Formula	Case	Method	Remark	Initial-state O 1s binding-energy shift (relative to its element's mean in the defect-free film) [eV]	Initial-state O 1s binding-energy shift (relative to the same atom without the defect) [eV]
a-InGaO (In:Ga = 1:1)	O atom (bonded to 1 In and 2 Ga; 3.71 Å from the defect) at interstitial H (charge +1; as a hydroxyl; nearest metals Ga at 2.3 Å, Ga at 2.4 Å, Ga at 2.7 Å, Ga at 2.8 Å and In at 2.9 Å)	r2SCAN	not checked against measurements; a learned potential made the glass; without the cell's charged background, about 0.2 eV higher per unit of positive charge; with the core hole its sign may differ	0.52	0.22